Calculated properties

At the WC level, the (110) surface of BaCaSi4 (C2221) (6.5 Å film) (remark: doubtful) shows an electronic DOS in a window of about ±0.2 eV centered on the Fermi energy of 0.387 states/eV per atom.
At the DFT-PBE level, the point defect Ag_Cu in L21 LuCu2In (with 25% silver) shows a unit cell dimension a of 6.674 Å, a doped-site bond distance d_avg, averaged over the 8 nearest neighbours of 2.925 Å and a relative change in mean atomic volume of 4.693 %.
At the DFT-PBEsol level, the (110) surface of VFe (Pm-3m) (8.0 Å film) shows a magnetic moment of 0.06 μB per atom.
At the SevenNet-0+D3(BJ) (machine-learned potential) level, a free-standing 2D crystal of YBiTe3 (R3m, rhombohedral) (layer count 1) shows a cleavage energy of 0.39 J/m^2.
At the DFT-PBEsol level, ilmenite nickel(II) titanate (0001) (t_film = 13.6 Å) (remark: not the ground state) shows an avg. NN distance rNN of 1.882 Å, a vertical distance between the film's topmost and bottommost nuclei of 11.44 Å and a minimum nearest-neighbour distance of 1.786 Å.
At the PBE+rVV10L level, PbSnSe2Te (R3m, rhombohedral) shows an electronic DOS in a window of about ±0.4 eV centered on the Fermi energy of 0.474 states/eV per atom.
According to DFT-PBE, In substituting for Ge in Si7Ge (Cm) (1 in 4) has a unit cell dimension a of 14.56 Å, a length of lattice vector b of 3.866 Å, a c of 6.757 Å, a doped-site bond distance d_avg, averaged over the 4 nearest neighbours of 2.544 Å and a relative change in mean atomic volume of 1.403 %.
At the DFT-PBEsol level, a free-standing 2D crystal of Hf2ZrSe6 shows a unit cell dimension a of 3.723 Å, a length of lattice vector b of 19.31 Å, an avg. NN distance rNN of 2.655 Å, a thickness between the outermost atoms of 3.156 Å and an average distance from Se to its 3 nearest neighbors of 2.662 Å.